First-principles data

AlInAsBi in Pmm2 (on the lattice of AlInSbBi) was studied in PET-MAD-S 1.6 (machine-learned potential), where its frequency of the lowest Γ-point optical mode (negative values denote imaginary frequencies) equals 56.89 1/cm.
Within SevenNet-l3i5 (machine-learned potential), Cu2 La1 Pd1 in R3m, no. 160 is found to have a mean atomic volume of 19 Å3/atom.
Within hybrid DFT (HSE06), Cd1 O3 Sn1 in R-3c, no. 167 (remark: doubtful: it includes the strain energy of another functional's geometry) is found to have a ΔE relative to R-3 of 34.41 meV per atom.
Au1 V1 in P4/nmm, no. 129 was studied in PET-OMat-S (machine-learned potential) (remark: without LO-TO splitting), where its highest-frequency Γ mode without LO–TO splitting equals 202 1/cm.
Fe1 Sb2 in I4/mcm, no. 140 (keeping the FeBi2 lattice) was studied in DFT (r2SCAN), where its DOS within ~0.2 eV of E_F equals 0.564 states/eV per atom, its spin polarisation near the Fermi level equals -25.64 % and its maximum local spin moment equals 3.126 Bohr magnetons.
Within SevenNet-0 (machine-learned potential), Mo3 Nb5 in Cmmm, no. 65 is found to have a formation energy from the elements of -0.1 eV per atom.
Within DD-r2SCANH, Ge1 O6 S1 Sr1 in P312, no. 149 is found to have a theoretical band-gap energy of 7.5 eV.
Within DFT (r2SCAN), Ca1 Ge1 Mg1 in F-43m, no. 216 is found to have a mean atomic volume of 26 Å3/atom.
Within DFT (r2SCAN), As1 Bi1 Lu2 O8 in C2, no. 5 is found to have an average distance from the As site to its 6 nearest neighbors of 2.090 Å.
As1 Ge1 Hf4 N2 in P-6m2, no. 187 was studied in OFR2, where its DOS within ~0.2 eV of E_F equals 0.284 states/eV per atom.
Within DFT (r2SCAN), S1 Sb2 Se1 Te1 in Cc, no. 9 is found to have a mass per unit volume of 4.760 g/cm^3, an average nearest-neighbor distance of 2.587 Å, a unit-cell parameter a of 6.981 Å, a b-axis length of 13.35 Å, a lattice constant c of 7.998 Å and a β (conventional cell) of 115.5 degrees.
HfNb3CN3 in Pm-3m was studied in HSE03, where its DOS within ~0.2 eV of E_F equals 0.446 states/eV per atom, its VRH shear modulus G equals 171.8 GPa, its polycrystalline Young's modulus (Hill) equals 437.4 GPa, its C11 equals 627.7 GPa, its C12 equals 168.6 GPa and its C44 equals 141.3 GPa.
Ga3 La1 Sc2 in P4/mmm, no. 123 was studied in hybrid DFT (HSE06), where its formation energy from the elements equals -0.6 eV per atom.
Within DFT (PBEsol), RbAgBr2 in P4/nmm is found to have a frequency of the lowest Γ-point optical mode (negative values denote imaginary frequencies) of 22.54 1/cm, an average ε_∞ of 3.651, a long-wavelength index of refraction (isotropic average) of 1.911 and an optical anisotropy Δn (n_e − n_o) of -0.084.
Pb1 S4 Sn1 in P3m1, no. 156 (superlattice period 2 + 2) was studied in r2SCAN+D3(BJ), where its mean atomic volume equals 24 Å3/atom.
Ag1 Al1 S4 Sn1 in I-4, no. 82 (under biaxial strain of +1.6% in the (001) plane, other dimensions fixed) was studied in DFT (r2SCAN), where its theoretical band-gap energy equals 1.9 eV.
Within DFT (PBEsol), Ca1 Co2 O6 in P-31m, no. 162 (uniaxially strained by +1.5% along [11-20]) is found to have a magnetic moment of 0.4 μB per atom.
Within DFT (PBEsol), Al4 As2 Bi3 Ga1 in I-4m2, no. 119 is found to have a VRH shear modulus G of 25.87 GPa, a polycrystalline Young's modulus (Hill) of 66.42 GPa, a C11 of 90.32 GPa, a C12 of 25.75 GPa, a C13 of 38.71 GPa and a C33 of 74.11 GPa.
Al1 Eu1 Sr2 in P4mm, no. 99 was studied in HISS, where its theoretical band-gap energy equals 0.0 eV.
Within DFT (PBEsol), Ca2 Ge1 N4 Si1 in I-4, no. 82 (remark: without LO-TO splitting) is found to have a highest-frequency Γ mode without LO–TO splitting of 830 1/cm.
Within hybrid DFT (HSE06), Nb2 O9 Pb3 Sr1 in P-3m1, no. 164 is found to have a theoretical band-gap energy of 3.8 eV.
Ca1 Ga3 Ir1 in I4mm, no. 107 was studied in DFT (r2SCAN), where its mean atomic volume equals 19 Å3/atom.
KCoSe2 in R3m was studied in BLYP, where its mean atomic volume equals 23 Å3/atom.
Within DFT (PBEsol), As1 Pd1 Rh1 in P4/nmm, no. 129 is found to have a DOS within ~0.2 eV of E_F of 0.144 states/eV per atom, an intraband plasma frequency ω_p (isotropic average) of 3.085 eV, an intraband plasma energy for polarisation parallel to the basal plane of 3.257 eV, a free-carrier plasma energy in the c direction of 2.709 eV, a directionally averaged resistivity–mean free path product of 33.40 10⁻¹⁶ Ω m² and a (ρλ)_ab of 29.94 10⁻¹⁶ Ω m².
Within mBEEF, F1 La1 O3 Se1 in P-1, no. 2 (remark: doubtful) is found to have a hole effective mass (harmonic mean over directions) of 2.868 mₑ.
NaSrAs in F-43m was studied in PBEsol+D3, where its theoretical E_g (direct) equals 1.528 eV.
Within optB88-vdW, Hf3 S1 Se5 in R3, no. 146 is found to have a hole effective mass (harmonic mean over directions) of 0.322 mₑ.
Within HSE12s, Al1 Cu1 Ni1 Ti1 in F-43m, no. 216 (under biaxial strain of +1% in the (001) plane, other dimensions fixed) is found to have a frequency of the lowest Γ-point optical mode (negative values denote imaginary frequencies) of 125.5 1/cm.
Within DFT (r2SCAN), Ge1 Pb4 Sn3 in Amm2, no. 38 (under biaxial strain of -2.4% in the (010) plane, other dimensions fixed) (remark: without LO-TO splitting) is found to have a highest-frequency Γ mode without LO–TO splitting of 202 1/cm.
Within r2SCAN+D4+SOC, Al3 In1 P3 Sb1 in R3m, no. 160 is found to have a formation energy from the elements of -0.5 eV per atom.
Within DFT (LDA), In2 P1 Sb1 in P-4m2, no. 115 is found to have a VRH shear modulus G of 25.31 GPa, a polycrystalline Young's modulus (Hill) of 65.99 GPa, a C11 of 95.23 GPa, a C12 of 28.64 GPa, a C13 of 44.29 GPa and a C33 of 79.65 GPa.
Within SG4, Cs2Rb2OAt2 in I4/mmm is found to have a VRH shear modulus G of 3.91 GPa, a polycrystalline Young's modulus (Hill) of 10.23 GPa, a C11 of 20.79 GPa, a C12 of 5.99 GPa and a C13 of 3.29 GPa.